DFT results

With SOGGA11, we obtain for SrMg2AuGa (I4mm) a volume of 25.6 Å³/atom. With PBEsol, we obtain for Pb2Sn2SeSTe2 (Pm) a volume of 29.0 Å³/atom. With PBEsol, we obtain for LaRuP (lanthanum ruthenium phosphide) (P63/mmc) a volume of 19.9 Å³/atom. With LDA, we obtain for AgInGa4Te2S2Se4 (P2) a volume of 25.2 Å³/atom. With LDA, we obtain for SiN (Pnnm) a volume of 12.2 Å³/atom. Calculations on intermetallic MnGa2 (P6/mmm) with r²SCAN yield a volume of 15.8 Å³/atom. Calculations on Zr4SnC2As (P-6m2) with LDA yield a volume of 16.4 Å³/atom. With MACE-MPA-0+D3(BJ) (machine-learned potential), we obtain for Ca4N2ClI (P-6m2) a volume of 20.3 Å³/atom. Calculations on Y2PtP (yttrium platinum phosphide) (Amm2) with r²SCAN yield a volume of 21.7 Å³/atom. With HSE06, we obtain for K2TlTaSe4 (potassium thallium tantalum selenide) (I-42m) a volume of 33.0 Å³/atom. With r²SCAN, we obtain for LaAg2GeSi (I4mm) a volume of 20.3 Å³/atom. With r²SCAN, we obtain for CaInSe2 (P4/mmm) a volume of 25.9 Å³/atom. With r²SCAN, we obtain for YPd2Al (P63/mmc) (at 9 GPa) a volume of 17.5 Å³/atom. With optPBE-vdW, we obtain for zinc-blende AlP ((111)-plane biaxial strain: +1.5%) a volume of 21.5 Å³/atom. With PBEsol, we obtain for BaZn2InSn (I-4m2) a volume of 24.4 Å³/atom. With SCAN+rVV10, we obtain for In2GaAlP4 (Pm) (-2% uniaxial strain along [010]) a volume of 22.4 Å³/atom.